tetragonal ZrHf2Al4 (space group I4/mmm)
functional: rSCAN
theoretical band gap E_g: 0.00 eV

trigonal HgB2C8N8 (space group P-3m1)
functional: PET-MAD-S 1.6+D3(BJ) (machine-learned potential)
volume: 16.8 Å^3/atom

trigonal MgPd3Cu2 (space group P-3m1)
functional: r2SCAN
remark: doubtful: two programs disagree under PBEsol
refractive index at a wavelength of 193 nm: 0.993

MnFePtCo (space group Imm2), -1.2% uniaxial strain along [100]
functional: PBEsol
distance from cobalt to the furthest atom in its first coordination sphere: 2.621 Å
mean strain normal to the load axis: 0.416 %

tetragonal Cs3TaSe4 (space group I-42m)
functional: optB88-vdW
reciprocal of the direction-averaged inverse hole effective mass: 2.093 m0

orthorhombic ordered Sc3Zr0.5Ti0.5 (space group Pmm2)
functional: r2SCAN
electronic DOS in a window of about ±0.2 eV centered on the Fermi energy: 1.179 states/eV per atom
spin polarization ratio near the Fermi energy: -35.34 %

tetragonal Gd3Te2F4 (space group I4/mmm)
functional: PBEsol
electronic DOS in a window of about ±0.2 eV centered on the Fermi energy: 3.176 states/eV per atom
spin polarization ratio near the Fermi energy: -98.41 %
modulus of rigidity (Hill average): 30.93 GPa
VRH Young's modulus: 81.41 GPa
elastic constant C11: 128.6 GPa
elastic constant C12: 56.17 GPa

orthorhombic V3Al (space group Cmcm)
functional: HISS+SOC
theoretical band gap E_g: 0.00 eV
measured: V3Al (A15, Pm-3n): band gap = 0 eV (a metal, no gap)

orthorhombic ordered Sn0.75Ge0.25O2 (space group Immm), -1.6% biaxial strain in the (001) plane
functional: PBEsol
volume: 11.2 Å^3/atom

tetragonal Hf2Al (space group I4/mmm)
functional: PBEsol
ΔH_f: -0.25 eV atom⁻¹

monoclinic Ir2NiCu2Al5 (space group Cm), +3% biaxial strain in the (010) plane
functional: r2SCAN
theoretical band gap E_g: 0.00 eV

FeAu (space group P4/mmm)
functional: rSCAN
net spin moment: 1.54 μB per atom